Computed values

According to PET-MAD-S 1.6 (machine-learned potential), Hf2K2O5 [Pnna, no. 52] (-1.5% biaxial strain parallel to (001)) has an energy relative to the unstrained cell of 4.733 meV/atom and a mean in-plane stress, positive in tension of -3.399 GPa. According to DFT-PBEsol, BaCaTi2O6 [P4/mmm] (+0.75% biaxial strain in the (001) plane) has an energy relative to the unstrained cell of 1.404 meV/atom and a mean in-plane stress, positive in tension of 2.762 GPa. According to DFT-r2SCAN, cubic perovskite cesium lead bromide (uniaxially strained by -2.4% along [111]) has an energy relative to the unstrained cell of 1.058 meV/atom and a uniaxial stress, positive in tension of -0.322 GPa. At the DFT-PBE level, wurtzite beryllium telluride (+1.5% biaxial strain parallel to (0001)) shows an energy relative to the unstrained cell of 3.901 meV/atom and a mean in-plane stress, positive in tension of 1.988 GPa. At the MACE-MPA-0 (machine-learned potential) level, GeHfO8Zr2 [I-4, no. 82] (+1% biaxial strain parallel to (001)) shows an energy relative to the unstrained cell of 3.144 meV/atom and a mean in-plane stress, positive in tension of 4.438 GPa. According to r2SCAN+rVV10, HfPtSe4 [C2/m] (-1% biaxial strain in the (100) plane) has an energy relative to the unstrained cell of 2.005 meV/atom and a mean in-plane stress, positive in tension of -1.315 GPa. At the DFT (LDA) level, Mg2ZnO3 [P-3m1] (+2% uniaxial strain along [0001]) shows an energy relative to the unstrained cell of 3.571 meV/atom and a uniaxial stress, positive in tension of 6.269 GPa. According to DFT (LDA), HfPtS2Se2 [Pm, no. 6] ([010]–[100] shear strain: +3%) has an energy relative to the unstrained cell of 0.794 meV/atom and a shear stress of 0.416 GPa. At the PBEsol+D3(BJ) level, ClPZn2 [P3m1, no. 156] (+3% biaxial strain parallel to (0001)) shows an energy relative to the unstrained cell of 16.57 meV/atom and a mean in-plane stress, positive in tension of 4.056 GPa. At the SevenNet-0 (machine-learned potential) level, SnGeSi4N8 [Pm] (+3% uniaxial strain along [001], other dimensions held) shows an energy relative to the unstrained cell of 9.369 meV/atom and a uniaxial stress, positive in tension of 8.465 GPa. At the r2SCAN+D3(BJ)-ATM level, yavapaiite-type BaO8P2Sn (uniaxially strained by +2.4% along [001]) shows an energy relative to the unstrained cell of 2.783 meV/atom and a uniaxial stress, positive in tension of 2.639 GPa. At the Stillinger-Weber (force field) level, ordered ZnS0.5Se0.5 [P-4m2, no. 115] (uniaxially strained by -1.5% along [100]) shows an energy relative to the unstrained cell of 1.223 meV/atom and a uniaxial stress, positive in tension of -1.274 GPa. At the EAM (force field) level, Ag6Co5Cu [P3m1, no. 156] (-2.4% biaxial strain parallel to (10-10)) shows an energy relative to the unstrained cell of 10.72 meV/atom and a mean in-plane stress, positive in tension of -5.076 GPa. According to CHGNet 0.3.0 (machine-learned potential), CoFePt [Imm2, no. 44] (uniaxially strained by +1% along [010]) (remark: doubtful: it relaxed to a cell whose proportions differ from the given one's by over 8%) has an energy relative to the unstrained cell of 0.120 meV/atom and a uniaxial stress, positive in tension of 0.217 GPa. According to SevenNet-0 (machine-learned potential), Co3Fe2Ni [Cm, no. 8] (+1.5% biaxial strain parallel to (100)) has an energy relative to the unstrained cell of 2.344 meV/atom and a mean in-plane stress, positive in tension of 2.258 GPa. At the PET-MAD-S 1.6 (machine-learned potential) level, Ga3PAs2 [P3m1] (+1.5% biaxial strain in the (0001) plane) shows an energy relative to the unstrained cell of 4.641 meV/atom and a mean in-plane stress, positive in tension of 2.228 GPa. At the non-SCC DFTB (tight binding) level, diamond (carbon) (+0.75% biaxial strain parallel to (111)) shows an energy relative to the unstrained cell of 2.653 meV/atom and a mean in-plane stress, positive in tension of 9.786 GPa. At the DFT-PBEsol level, 4H-zinc sulfide (biaxially strained by +3.6% in the (0001) plane, cell otherwise fixed) shows an energy relative to the unstrained cell of 25.39 meV/atom and a mean in-plane stress, positive in tension of 5.815 GPa. At the DFT (LDA) level, GeRuSc [P-62m, no. 189] (-3.6% biaxial strain parallel to (0001)) shows an energy relative to the unstrained cell of 33.27 meV/atom and a mean in-plane stress, positive in tension of -9.744 GPa. At the DFT-PBE level, GeSi5 [I-4m2] (-2.25% biaxial strain in the (001) plane, other dimensions held) shows an energy relative to the unstrained cell of 14.01 meV/atom and a mean in-plane stress, positive in tension of -4.960 GPa. According to MACE-MPA-0 (machine-learned potential), Co2PdPtSi4 [Pm, no. 6] (uniaxially strained by -3% along [010]) has an energy relative to the unstrained cell of 3.305 meV/atom and a uniaxial stress, positive in tension of -2.626 GPa. According to PET-OMat-S+D3(BJ) (machine-learned potential), ordered HfS0.4Se1.6 [P-3m1, no. 164] (+3% biaxial strain parallel to (0001)) has an energy relative to the unstrained cell of 18.31 meV/atom and a mean in-plane stress, positive in tension of 3.925 GPa. According to MACE-MPA-0+D3(BJ) (machine-learned potential), CuAlTi2O6 [R3] (-3% uniaxial strain along [1-100], other dimensions held) has an energy relative to the unstrained cell of 10.08 meV/atom and a uniaxial stress, positive in tension of -11.06 GPa. According to PET-MAD-S 1.6 (machine-learned potential), CHf2N3Ti2 [Cm, no. 8] (biaxially strained by +1.6% in the (001) plane, cell otherwise fixed) has an energy relative to the unstrained cell of 9.815 meV/atom and a mean in-plane stress, positive in tension of 8.633 GPa.